Within DFT (r2SCAN), K2TiBr4I2 (space group No. 12) is found to have a formation energy per atom of -1.66 eV per atom.